First-principles data

| Crystal | System | Method | Remark | Result |
|---|---|---|---|---|
| the reaction Co(Cp)* → Co(cyclo[CCHCHCHCH])* + H* on Co/Si-terminated CoSi(100) | - | harmonic transition-state theory on rev-vdW-DF2 | this method missed its lab check on barriers | log10(k_1/s⁻¹), forward step, T = 200 °C 4.4; log10(k_1/s⁻¹), forward step, T = 300 °C 5.8; log10(k_1/s⁻¹), forward step, T = 400 °C 6.8; 300 °C reverse rate constant per site at unit coverages, log10(k/s⁻¹) 11.0 |
| the reaction Al(N(CH3)2)2(MeCp)* → Al(N(CH3)2)2* + (MeCp)* on Al/Sc-terminated Al3Sc(111) | - | harmonic transition-state theory on rev-vdW-DF2 | this method missed its lab check on barriers | log10(k_1/s⁻¹), forward step, T = 200 °C 10.6; log10(k_1/s⁻¹), forward step, T = 300 °C 11.2; log10(k_1/s⁻¹), forward step, T = 400 °C 11.6; 300 °C reverse rate constant per site at unit coverages, log10(k/s⁻¹) 2.4; log10 of the reactive sticking coefficient at 300 °C 0.0 |
| reaction Ru(dmbd)(CO)* → Ru(dmbd)* + CO* on Ru/Si-terminated CsCl-type RuSi(110) | dmbd: 2,3-dimethylbutadiene | harmonic transition-state theory on rev-vdW-DF2 | this method missed its lab check on barriers | log10(k_1/s⁻¹), forward step, T = 200 °C 6.4; log10(k_1/s⁻¹), forward step, T = 300 °C 7.5; log10(k_1/s⁻¹), forward step, T = 400 °C 8.2; 300 °C reverse rate constant per site at unit coverages, log10(k/s⁻¹) 8.1 |
| CH3CH2CHCH* -> CH3CHCHCH* + H* on PtSi(011) with Si termination, in the b < a < c setting | - | harmonic transition-state theory on RPBE//rev-vdW-DF2 | - | log10(k_1/s⁻¹), forward step, T = 200 °C 4.4; log10(k_1/s⁻¹), forward step, T = 300 °C 5.8; log10(k_1/s⁻¹), forward step, T = 400 °C 6.7; 300 °C reverse rate constant per site at unit coverages, log10(k/s⁻¹) 1.9 |
| decomposition of surface-bound Si2 to 2 surface-bound silicon atoms on the Mo(110) facet | - | harmonic transition-state theory on optB88-vdW//rev-vdW-DF2 | the same calculation in rev-vdW-DF2 missed its lab check on barriers; the saddle is mainly another motion than the bond's breaking | log10(k_1/s⁻¹), forward step, T = 200 °C 5.7; log10(k_1/s⁻¹), forward step, T = 300 °C 6.9; log10(k_1/s⁻¹), forward step, T = 400 °C 7.8; 300 °C reverse rate constant per site at unit coverages, log10(k/s⁻¹) 7.2 |
| O3* → O2* + O* on Ir(211) | - | harmonic transition-state theory on r2SCAN+rVV10//rev-vdW-DF2 | the same calculation in rev-vdW-DF2 missed its lab check on barriers; a stray imaginary mode, so a lower structure may lie near; it probably has a faster way to split; no saddle, as the path falls straight to the products | log10(k_1/s⁻¹), forward step, T = 200 °C 12.2; log10(k_1/s⁻¹), forward step, T = 300 °C 12.2; log10(k_1/s⁻¹), forward step, T = 400 °C 12.2 |
| reaction Ru(acac)2(CO)2* + O* → Ru(acac)(CO)2* + CH3C(O)2CHC(CH3)O* on Ru(0001) | acac: acetylacetonate | harmonic transition-state theory on rev-vdW-DF2 | this method missed its lab check on barriers; only an estimate, as no saddle converged | log10 of the forward rate constant in site⁻¹ s⁻¹ at 200 °C and unit coverages 3.3; log10 of the forward rate constant in site⁻¹ s⁻¹ at 300 °C and unit coverages 5.1; log10 of the forward rate constant in site⁻¹ s⁻¹ at 400 °C and unit coverages 6.4; 300 °C reverse rate constant per site at unit coverages, log10(k/s⁻¹) 1.5 |
| the reaction CCN* → CN* + C* on Si-terminated C54-TiSi2(111) | - | harmonic transition-state theory on r2SCAN+rVV10//rev-vdW-DF2 | the same calculation in rev-vdW-DF2 missed its lab check on barriers; the surface itself rearranges | log10(k_1/s⁻¹), forward step, T = 200 °C 3.0; log10(k_1/s⁻¹), forward step, T = 300 °C 4.8; log10(k_1/s⁻¹), forward step, T = 400 °C 6.1; 300 °C reverse rate constant per site at unit coverages, log10(k/s⁻¹) 9.5 |
| CN(ads) → C(ads) + N(ads) on RhAl(110) with Al/Rh termination | - | harmonic transition-state theory on RPBE//rev-vdW-DF2 | - | log10(k_1/s⁻¹), forward step, T = 200 °C -17.6; log10(k_1/s⁻¹), forward step, T = 300 °C -12.4; log10(k_1/s⁻¹), forward step, T = 400 °C -8.7; 300 °C reverse rate constant per site at unit coverages, log10(k/s⁻¹) 5.3 |
| CH3CHC* -> CH2CHC* + H* on δ-Ni2Si(100) with Ni termination, in the b < a < c setting | - | harmonic transition-state theory on rev-vdW-DF2 | this method missed its lab check on barriers | log10(k_1/s⁻¹), forward step, T = 200 °C 3.5; log10(k_1/s⁻¹), forward step, T = 300 °C 5.1; log10(k_1/s⁻¹), forward step, T = 400 °C 6.2; 300 °C reverse rate constant per site at unit coverages, log10(k/s⁻¹) 6.9 |
| breakdown of IrCl(CO) already adsorbed on Al/Ir-terminated IrAl(110) into IrCl* and CO* | - | harmonic transition-state theory on r2SCAN+rVV10//rev-vdW-DF2 | the same calculation in rev-vdW-DF2 missed its lab check on barriers | log10(k_1/s⁻¹), forward step, T = 200 °C 2.7; log10(k_1/s⁻¹), forward step, T = 300 °C 4.4; log10(k_1/s⁻¹), forward step, T = 400 °C 5.7; 300 °C reverse rate constant per site at unit coverages, log10(k/s⁻¹) 3.9 |
| the reaction SiIOC(CH3)(CHC(CH3)(O))* → SiOC(CH3)(CHC(CH3)(O))* + I* on Ni/Si-terminated NiSi(111) | - | harmonic transition-state theory on rev-vdW-DF2 | this method missed its lab check on barriers | log10(k_1/s⁻¹), forward step, T = 200 °C 8.4; log10(k_1/s⁻¹), forward step, T = 300 °C 9.2; log10(k_1/s⁻¹), forward step, T = 400 °C 9.7 |
| reaction Mo(N(CH3)2)2(NH)* → Mo(N(CH3)2)2* + NH* on Mo/N-terminated β-Mo2N(001) | - | harmonic transition-state theory on r2SCAN+rVV10//rev-vdW-DF2 | the same calculation in rev-vdW-DF2 missed its lab check on barriers | log10(k_1/s⁻¹), forward step, T = 200 °C -0.4; log10(k_1/s⁻¹), forward step, T = 300 °C 2.1; log10(k_1/s⁻¹), forward step, T = 400 °C 3.8; 300 °C reverse rate constant per site at unit coverages, log10(k/s⁻¹) 1.5 |
| elementary step HCHO* + * → CH2* + O* on NiSi2(111) with Si termination | - | harmonic transition-state theory on RPBE//rev-vdW-DF2 | - | log10(k_1/s⁻¹), forward step, T = 200 °C 2.9; log10(k_1/s⁻¹), forward step, T = 300 °C 4.8; log10(k_1/s⁻¹), forward step, T = 400 °C 6.1; 300 °C reverse rate constant per site at unit coverages, log10(k/s⁻¹) 4.4; log10 of the reactive sticking coefficient at 300 °C -5.2 |
| breakdown of Co(CO)(NO) already adsorbed on Co/Si-terminated CoSi2(110) into Co(CO)* and NO* | - | harmonic transition-state theory on RPBE//rev-vdW-DF2 | - | log10(k_1/s⁻¹), forward step, T = 200 °C 11.8; log10(k_1/s⁻¹), forward step, T = 300 °C 12.0; log10(k_1/s⁻¹), forward step, T = 400 °C 12.1; 300 °C reverse rate constant per site at unit coverages, log10(k/s⁻¹) -0.2 |
| Rh(CH2CHCH2)2 dissociation into Rh(CH2CHCH2) and CH2CHCH2 on the Si-terminated (011) surface of MnP-type RhSi (lattice axes b < a < c) | - | harmonic transition-state theory on r2SCAN+rVV10//rev-vdW-DF2 | the same calculation in rev-vdW-DF2 missed its lab check on barriers | log10(k_1/s⁻¹), forward step, T = 200 °C 8.0; log10(k_1/s⁻¹), forward step, T = 300 °C 9.0; log10(k_1/s⁻¹), forward step, T = 400 °C 9.7; 300 °C reverse rate constant per site at unit coverages, log10(k/s⁻¹) 3.4 |
| CH3CHCH2* → CH3CHCH* + H* on Cu(111) | - | harmonic transition-state theory on optB88-vdW//rev-vdW-DF2 | the same calculation in rev-vdW-DF2 missed its lab check on barriers | log10(k_1/s⁻¹), forward step, T = 200 °C -0.7; log10(k_1/s⁻¹), forward step, T = 300 °C 1.7; log10(k_1/s⁻¹), forward step, T = 400 °C 3.4; 300 °C reverse rate constant per site at unit coverages, log10(k/s⁻¹) 6.8; log10 of the reactive sticking coefficient at 300 °C -10.8 |
| AlH(CH3)2* + TiBr4* -> AlH(CH3)2Br* + TiBr3* on Al-terminated Al3Ti (110) | - | harmonic transition-state theory on optB88-vdW//rev-vdW-DF2 | the same calculation in rev-vdW-DF2 missed its lab check on barriers; the program warned about an electronic state | log10 of the forward rate constant in site⁻¹ s⁻¹ at 200 °C and unit coverages 10.4; log10 of the forward rate constant in site⁻¹ s⁻¹ at 300 °C and unit coverages 10.9; log10 of the forward rate constant in site⁻¹ s⁻¹ at 400 °C and unit coverages 11.2; 300 °C reverse rate constant per site at unit coverages, log10(k/s⁻¹) 11.5 |
| the reaction cyclo[CH2CH2CHCHCH]* → CpH* + H* on Al/Ni-terminated NiAl(110) | - | harmonic transition-state theory on r2SCAN+rVV10//rev-vdW-DF2 | the same calculation in rev-vdW-DF2 missed its lab check on barriers | log10(k_1/s⁻¹), forward step, T = 200 °C 7.7; log10(k_1/s⁻¹), forward step, T = 300 °C 8.7; log10(k_1/s⁻¹), forward step, T = 400 °C 9.5; 300 °C reverse rate constant per site at unit coverages, log10(k/s⁻¹) 6.2 |
| CH2CHCHCHO* → CH2CHCHCO* + H* on Rh(111) | - | harmonic transition-state theory on optB88-vdW//rev-vdW-DF2 | the same calculation in rev-vdW-DF2 missed its lab check on barriers | log10(k_1/s⁻¹), forward step, T = 200 °C 9.7; log10(k_1/s⁻¹), forward step, T = 300 °C 10.3; log10(k_1/s⁻¹), forward step, T = 400 °C 10.6; 300 °C reverse rate constant per site at unit coverages, log10(k/s⁻¹) 7.6 |
| reaction Ni(CH2CHCH2)(Cp)* → Ni(CH2CHCH)(Cp)* + H* on Ni(111) | - | harmonic transition-state theory on optB88-vdW//rev-vdW-DF2 | the same calculation in rev-vdW-DF2 missed its lab check on barriers; the barrier may be too low, as DFT didn't follow the whole path | log10(k_1/s⁻¹), forward step, T = 200 °C 7.8; log10(k_1/s⁻¹), forward step, T = 300 °C 8.6; log10(k_1/s⁻¹), forward step, T = 400 °C 9.2; 300 °C reverse rate constant per site at unit coverages, log10(k/s⁻¹) -4.9; log10 of the reactive sticking coefficient at 300 °C -0.1 |
| IrCl(CO)2* → IrCl(CO)* + CO* over the Si-terminated (011) facet of IrSi (b < a < c) | - | harmonic transition-state theory on RPBE//rev-vdW-DF2 | - | log10(k_1/s⁻¹), forward step, T = 200 °C 4.0; log10(k_1/s⁻¹), forward step, T = 300 °C 5.4; log10(k_1/s⁻¹), forward step, T = 400 °C 6.4; 300 °C reverse rate constant per site at unit coverages, log10(k/s⁻¹) 9.2 |
| the reaction Si3H8* + Cl* → SiH3SiH2SiH2* + HCl* on Sc/Si-terminated ScSi(010) (axes c < a < b) | - | harmonic transition-state theory on RPBE//rev-vdW-DF2 | the program warned about an electronic state; freeing the products takes more than this barrier; only an estimate, as no saddle converged; a reactant or product has no intact minimum | log10 of the forward rate constant in site⁻¹ s⁻¹ at 200 °C and unit coverages -8.2; log10 of the forward rate constant in site⁻¹ s⁻¹ at 300 °C and unit coverages -4.2; log10 of the forward rate constant in site⁻¹ s⁻¹ at 400 °C and unit coverages -1.4 |
| H loss from CH2CH* to give C2H2* and H* on the Si-terminated (210) facet of TiSi (axis convention b < c < a) | - | harmonic transition-state theory on r2SCAN+rVV10//rev-vdW-DF2 | the same calculation in rev-vdW-DF2 missed its lab check on barriers | log10(k_1/s⁻¹), forward step, T = 200 °C 5.4; log10(k_1/s⁻¹), forward step, T = 300 °C 6.7; log10(k_1/s⁻¹), forward step, T = 400 °C 7.6; 300 °C reverse rate constant per site at unit coverages, log10(k/s⁻¹) 6.3 |